Computed values

| Crystal | Space group | measured | Method | Remark | Result |
|---|---|---|---|---|---|
| tetragonal As2 Fe2 Sr1 | #139 | - | DFT-PBE | the same as without the splitting, since it is a metal in PBE | highest phonon at Γ with LO-TO splitting 278 cm⁻¹ |
| double perovskite Cs2NaFeCl6 | #225 | - | r2SCAN+rVV10 | with HSE06's ε∞ | highest phonon at Γ with LO-TO splitting 304 cm⁻¹ |
| CsCl-type CsBr | - | zone-centre LO phonon = 112 cm⁻¹ (infrared reflectivity oscillator fit) | r2SCAN+rVV10 | - | highest phonon at Γ with LO-TO splitting 116 cm⁻¹; LO phonon at Γ 116 cm⁻¹ |
| rutile SnO2 | #136 | - | HSEsol | - | highest phonon at Γ with LO-TO splitting 792 cm⁻¹ |